Simulation summary

When Sn2AuIrLa (space group #11) is calculated with DFT-r2SCAN, the zz component of the Au electric-field-gradient tensor in its principal axis system is -6.59 ×10²¹ V/m² and the EFG asymmetry parameter η at the Au site is 0.23. When ZrPtZn (space group Cmcm) is calculated with DFT-r2SCAN, the zz component of the Pt electric-field-gradient tensor in its principal axis system is -12.7 ×10²¹ V/m² and the EFG asymmetry parameter η at the Pt site is 0.79. When HgSmRbTe3 (space group #63) is calculated with r2SCAN+rVV10, the zz component of the Hg electric-field-gradient tensor in its principal axis system is -12.5 ×10²¹ V/m² and the EFG asymmetry parameter η at the Hg site is 0.62. When Hg3SiO2F6 (space group #164) is calculated with r2SCAN+rVV10, the zz component of the Hg electric-field-gradient tensor in its principal axis system is -51.5 ×10²¹ V/m², the EFG asymmetry parameter η at the Hg site is 0.25, the Hg quadrupolar coupling constant CQ (absolute value) is 482 MHz and the highest NQR transition frequency for Hg is 243 MHz.